IrCuAl2 (P4/mmm), -3% biaxial strain in the (100) plane by PET-OMat-S (machine-learned potential) => energy relative to the unstrained cell 11.97 meV/atom, mean in-plane stress, positive in tension -2.717 GPa
GaAl6Sb7 (I-4m2), +1% biaxial strain in the (001) plane by PET-OMat-S (machine-learned potential) => energy relative to the unstrained cell 1.421 meV/atom, mean in-plane stress, positive in tension 0.745 GPa
Ti7Cu3Al4 (P4mm), -3% biaxial strain in the (001) plane by MACE-MPA-0 (machine-learned potential) => energy relative to the unstrained cell 11.34 meV/atom, mean in-plane stress, positive in tension -4.109 GPa
W3S4Se2, sheet, -3% uniaxial strain along a shortest lattice vector by Stillinger-Weber (force field) => energy relative to the unstrained cell 10.42 meV/atom, uniaxial stress, positive in tension -3.860 N/m
MoFeB2 (Pmc21), +1% biaxial strain in the (100) plane by SevenNet-l3i5 (machine-learned potential) => energy relative to the unstrained cell 2.461 meV/atom, mean in-plane stress, positive in tension 4.189 GPa
Ba2ZrPbO6 (P4/mmm), +2.4% biaxial strain in the (001) plane, other dimensions held by SevenNet-l3i5 (machine-learned potential) => energy relative to the unstrained cell 16.41 meV/atom, mean in-plane stress, positive in tension 6.440 GPa
TiWN (Cm), -1.5% biaxial strain in the (001) plane by PET-OMAD-S (machine-learned potential) => energy relative to the unstrained cell 5.880 meV/atom, mean in-plane stress, positive in tension -5.455 GPa
LiMnAs (P4/nmm), +0.5% biaxial strain in the (001) plane by PET-OMat-S (machine-learned potential) => energy relative to the unstrained cell 0.327 meV/atom, mean in-plane stress, positive in tension 0.685 GPa